Simulation summary

HSE06 with spin–orbit coupling gives PdSb2S4 in #14 a thermoelectric power of the undoped crystal at 900 K of 148 μV K⁻¹. r2SCAN with spin–orbit coupling predicts that ScSiSe3 in #148 (remark: The undoped crystal's own electrons and holes change the coefficient by 10 μV/K or more up to 10¹⁸ per cm³ at 900 K, and the second set's often at heavier doping and lower temperature too. Those values hang on the gap, and on giving electrons and holes the same relaxation time. r2SCAN usually makes a gap too narrow. HSE06 gives these bands a gap of 2.02 eV) has a thermoelectric power of the undoped crystal at 900 K of -440 μV K⁻¹.